Computed values

1. orthorhombic Y3RuIn2 (Cmmm): DFT (r2SCAN) avg. Im ε_inter for λ from 800 to 2500 nm 35
2. tetragonal CoMoO4Cl (P4/nmm): r2SCAN+U+rVV10 shifted to the HSE06 gap index of refraction at 589 nm for light polarized perpendicular to the c-axis 2.20, refractive index along the c axis at 589 nm 2.36
3. tetragonal ZrTiCu (I4mm): DFT (r2SCAN) electric field gradient V_zz at Zr -4.42 ×10²¹ V/m², EFG asymmetry parameter η at the Zr site 0.00, magnitude of the Zr quadrupole coupling constant 18.8 MHz, highest zero-field quadrupole resonance frequency of the Zr nuclei 5.64 MHz, electric field gradient V_zz at Ti 0.27 ×10²¹ V/m², EFG asymmetry parameter η at the Ti site 0.00
4. YPdB4 (I4/mmm): DFT (r2SCAN) optical absorption per unit volume of a small spherical particle in water between 400 and 700 nm 19 μm²/μm³, optical absorption per unit volume of a small spherical particle in water between 700 and 1350 nm 6.4 μm²/μm³
5. orthorhombic Na2Al2Si3O10·2H2O (Fdd2): r2SCAN shifted to the HSE06 gap direct absorption onset at α = 1 μm⁻¹ 7.55 eV, calculated absorption onset energy minus bandgap 1.14 eV, direct absorption onset at α = 10 μm⁻¹ 8.29 eV, direct-transition absorption coefficient α(589 nm) 0.00 per μm, η_max of an ideal 0.5 μm thick solar cell (direct transitions only) 0.0 %
6. monoclinic Sc3S4 (C2/m): DFT (r2SCAN) 44 component of the elastic stiffness tensor in Voigt notation 46.0 GPa, 55 component of the elastic stiffness tensor in Voigt notation 47.7 GPa, 66 component of the elastic stiffness tensor in Voigt notation 37.6 GPa, 15 component of the elastic stiffness tensor in Voigt notation -0.6 GPa, 25 component of the elastic stiffness tensor in Voigt notation 3.1 GPa, 35 component of the elastic stiffness tensor in Voigt notation 11.8 GPa
7. triclinic PtSi4P4 (P1): r2SCAN shifted to the HSE06 gap calculated absorption onset energy minus bandgap 0.39 eV, direct absorption onset at α = 10 μm⁻¹ 0.95 eV, direct-transition absorption coefficient α(589 nm) 33 per μm, η_max of an ideal 0.5 μm thick solar cell (direct transitions only) 6.0 %
8. RbTa3O6(TeO3)2 (Pbcm): DFT (r2SCAN) effective electron mass in the c direction 0.64 mₑ, m_e*[010] 4.9 mₑ, effective electron mass in the a direction 5.0 mₑ